DFT results

amorphous Si3N4 with 4.3 NH2 and 4.3 NH per nm², reacted MeSO3H (split into CH3O3S (on Si) and H (on N)), coverage 0.86 per nm² by r²SCAN on r²SCAN+rVV10 geometries (remark: one small patch, and a learned potential made the glass; the surface is metastable, as it has a lower form; other products may be lower) → vacuum level (VL) shift due to the adsorbate, referenced to the adsorbate-free surface -0.04 eV
the gas-phase dissociative electron attachment e⁻ + tBu-dad → (CH3)2CNCHCHNC(CH3)3 + CH3⁻, parent molecule: 1,4-di-tert-butyl-1,4-diazabutadiene by ωB97M-V//ωB97X-D3(BJ) (remark: not checked against measurements) → thermodynamic threshold (T = 0 K) 2.80 eV
a-In–Ga–Zn–O with cation ratio In:Ga:Zn = 1:1:4, O atom (neighbours Ga at 1.86 Å (which has 4 O), Zn at 1.94 Å (4 O), In at 2.21 Å (5 O); 2.61 Å from the defect) at an O vacancy (charge +2; the missing O was bonded to 2 In and 2 Zn; nearest metals Zn at 2.4 Å, In at 2.4 Å, In at 2.4 Å, Zn at 2.9 Å and Zn at 3.4 Å), 1 eV broadening, energy scale calibrated to ZnO's measured peak by LAK with a full core hole on r²SCAN geometries (remark: such values missed their lab check; a learned potential made the glass) → E$_{onset}$ (O K-edge, σ = 0.25 Mb) 531.86 eV, centroid energy of the O K-edge absorption spectrum between 528 and 548 eV 538.05 eV, O K-edge NEXAFS peak position (1st of 2) 534.7 eV, E$_{peak}$ (O K-edge XAS, 2nd of 2 peaks) 544.6 eV
an O vacancy in amorphous In-Ga-Zn oxide (In:Ga:Zn = 1:3:6), mean over samples by HSE06 (relaxed in HSE06) + transition-state theory with r²SCAN prefactors (remark: a learned potential made the glass; not checked against measurements) → Arrhenius activation energy of the defect diffusivity (q = +2, 100–400 °C) 1.51 eV